Within LAK on r2SCAN geometries, an O atom (bonded to 1 In, 1 Ga and 1 Zn; 3.68 Å from the defect) at an O vacancy (charge +2; the missing O was bonded to 1 In, 1 Ga and 2 Zn; nearest metals Zn at 1.8 Å, Zn at 1.8 Å, Ga at 2.7 Å, In at 3.0 Å and Zn at 3.0 Å) in melt-quenched amorphous InGaZnO4 (quench rate 3 K/ps) (remark: such values missed their lab check; a learned potential made the glass; includes a lasting rearrangement of the glass) is found to have a quadrupole coupling C_Q of ¹⁷O of 2.01 MHz.